Calculations on a neutral As-on-In antisite (next to 3 As and 1 P) in In3P2As (space group P63mc) (36-atom cell, from the pure elements) with DFT (r2SCAN) yield a defect formation energy of 2.06 eV.
With DFT (r2SCAN), we obtain for a neutral S vacancy (site 3 of 4) in Zn6S4SeTe (space group Cm) (36-atom cell, from the pure elements) a defect formation energy of 3.87 eV.
With r2SCAN+D3(BJ), we obtain for a neutral V_Al center (site 2 of 4) in Al₇As₈Ga (space group Amm2) (64-atom cell, μi = μi(pure element)) (remark: doubtful: it includes the strain energy of another functional's geometry) a defect formation energy of 4.66 eV.
With hybrid DFT (HSE06), we obtain for a neutral vanadium-on-Ni antisite defect in NiPt₄V₃ (space group Pmmm) (32-atom cell, μi = μi(pure element)) (remark: doubtful: it includes the strain energy of another functional's geometry) a defect formation energy of -1.34 eV.
With DFT (r2SCAN), we obtain for a neutral Oᵢ center in N₆Sr (space group Fddd) (N-rich limit, 56-atom supercell) a defect formation energy of 0.90 eV.
With r2SCAN-L, we obtain for a neutral V_Y center in LaRh₄Si₄Y (space group P4/mmm) (40-atom cell, μi = μi(pure element)) (remark: doubtful: it includes the strain energy of another functional's geometry) a defect formation energy of 4.06 eV.
Calculations on a neutral V_O center (next to 1 Li and 1 Ta) in Ba₃LiO₉Ta₂ (space group P3̄m1) (30-atom cell, μi = μi(pure element)) with DFT-PBEsol yield a defect formation energy of -0.14 eV.
With DFT (r2SCAN), we obtain for a neutral Ge_Ga center in Fe₅GaGe₂ (space group I4/mmm) (32-atom cell, μi = μi(pure element)) (remark: doubtful: it includes the strain energy of another functional's geometry) a defect formation energy of 0.41 eV.